Simulation summary

Crystal  Case  Method  Remark  Passivation reaction energy (negative if exothermic) exchanging atoms with N2 molecules and graphite (Fermi level at mid-gap of 4H-SiC) [eV]
Si vacancy with N in place of C beside it near the interface of nitrided SiO2 on the polar faces of 4H-SiC  3.2 Å from interface 1 into the 4H-SiC, Si-face (0001) 4H-SiC in contact with nitrided SiO₂  HSE06  one site in one model; the defect moves or rebonds away from this site; its rebonding leaves an atom further out short of a bond; not checked against measurements  -2.14